r2SCAN+rVV10 predicts that Fe2O3 (10-11) (R-3c) with a Mo3Ga (100) (Pm-3n) overlayer has a smallest cross-interface atomic separation of 1.90 Å and an interface dipole Δ of -0.97 eV.

r2SCAN+rVV10 predicts that Ta3N5 (001) (Cmcm) with a Nb5Si3 (101) (I4/mcm) overlayer has a smallest cross-interface atomic separation of 2.04 Å and an interface dipole Δ of 0.27 eV.

r2SCAN+rVV10 gives Cmcm TiSi2(010) on Cmc21 Si2N2O(110) a smallest cross-interface atomic separation of 1.96 Å and an interface dipole Δ of -0.79 eV.

r2SCAN+rVV10 predicts that Pm-3m NiAl(110) on Pnma LaScO3(100) has a smallest cross-interface atomic separation of 1.82 Å and an interface dipole Δ of 1.43 eV.

r2SCAN+rVV10 gives Xe (111) (Fm-3m) with a Bi3Se4 (0001) (R-3m) overlayer a smallest cross-interface atomic separation of 4.25 Å and an interface dipole Δ of 0.14 eV.

r2SCAN+rVV10 gives Zn2SnO4 (001) (Imma) [spinel (100)] with an YSi2 (001) (I4_1/amd) overlayer a smallest cross-interface atomic separation of 1.69 Å and an interface dipole Δ of 0.40 eV.

r2SCAN+rVV10 predicts that BaI2 (100) (Pnma) with a Cr5B3 (001) (I4/mcm) overlayer has a smallest cross-interface atomic separation of 2.64 Å and an interface dipole Δ of 0.74 eV.

r2SCAN+rVV10 gives CdTe (110) (F-43m) with a ZrTe (10-10) (P-6m2) overlayer a smallest cross-interface atomic separation of 3.82 Å and an interface dipole Δ of 0.06 eV.

r2SCAN+rVV10 predicts that Im-3m Mo(100) on Immm LiC(101) has a smallest cross-interface atomic separation of 2.05 Å and an interface dipole Δ of 1.69 eV.

r2SCAN+rVV10 predicts that Pm-3m YAg(110) on F-43m ZnSe(110) has a smallest cross-interface atomic separation of 2.52 Å and an interface dipole Δ of -1.00 eV.

r2SCAN+rVV10 predicts that LaAlO3 (110) (Pm-3m) with a NbIr3 (110) (Pm-3m) overlayer has a smallest cross-interface atomic separation of 1.95 Å and an interface dipole Δ of 0.22 eV.

r2SCAN+rVV10 predicts that RbI (100) (Fm-3m) with a ScGe (001) (Cmcm) overlayer has a smallest cross-interface atomic separation of 3.07 Å and an interface dipole Δ of 1.46 eV.

r2SCAN+rVV10 gives NdCuS2 (011) (P2_1/c) with a Pt (100) (Fm-3m) overlayer a smallest cross-interface atomic separation of 2.27 Å and an interface dipole Δ of 1.17 eV.

r2SCAN+rVV10 predicts that TmOI (001) (P4/nmm) with a Cr2AlC (0001) (P6_3/mmc) overlayer has a smallest cross-interface atomic separation of 2.65 Å and an interface dipole Δ of 1.69 eV.

r2SCAN+rVV10 predicts that HfS2 (0001) (P-3m1) with a Hf (0001) (P6_3/mmc) overlayer has a smallest cross-interface atomic separation of 2.45 Å and an interface dipole Δ of -0.51 eV.

r2SCAN+rVV10 gives BeSe (110) (F-43m) with a Cu (110) (Fm-3m) overlayer a smallest cross-interface atomic separation of 2.37 Å and an interface dipole Δ of -0.14 eV.

r2SCAN+rVV10 gives BAsO4 (100) (I-4) with a PdSb2 (100) (Pa-3) overlayer a smallest cross-interface atomic separation of 2.79 Å and an interface dipole Δ of -0.35 eV.

r2SCAN+rVV10 gives NaCl (100) (Fm-3m) with a ScGe2 (010) (Cmcm) overlayer a smallest cross-interface atomic separation of 2.70 Å and an interface dipole Δ of 1.47 eV.

r2SCAN+rVV10 predicts that GeTe (100) (Fm-3m) with a TaC (100) (Fm-3m) overlayer has a smallest cross-interface atomic separation of 2.09 Å and an interface dipole Δ of -0.54 eV.

r2SCAN+rVV10 predicts that P6/mmm HfB2(0001) on P-62m SrP(10-10) has a smallest cross-interface atomic separation of 2.00 Å and an interface dipole Δ of 3.94 eV.

r2SCAN+rVV10 gives Cu3NbS4 (100) (P-43m) with a PtP2 (100) (Pa-3) overlayer a smallest cross-interface atomic separation of 2.48 Å.

r2SCAN+rVV10 gives LaAlO3 (01-12) (R-3c) with a MgIn2S4 (100) (Fd-3m) overlayer a smallest cross-interface atomic separation of 1.95 Å.

r2SCAN+rVV10 predicts that NaBr (100) (Fm-3m) with a TiAl3 (001) (I4/mmm) overlayer has a smallest cross-interface atomic separation of 3.22 Å and an interface dipole Δ of 1.05 eV.

r2SCAN+rVV10 gives PbS (100) (Fm-3m) with a 6H SiC (10-10) overlayer a smallest cross-interface atomic separation of 1.83 Å.